| compound | symmetry | system | functional | defect formation enthalpy ΔH_f [eV] |
|---|---|---|---|---|
| Ge3OZr5 | P6_3/mcm, hexagonal | neutral Vac_Zr center (8-fold site), 36-atom cell, from the pure elements | DFT (PBEsol) | 2.69 |
| In8As7Sb | I-42m | neutral As vacancy (site 2 of 3), 32-atom cell, from the pure elements | MACE-MPA-0 (machine-learned potential) | 1.86 |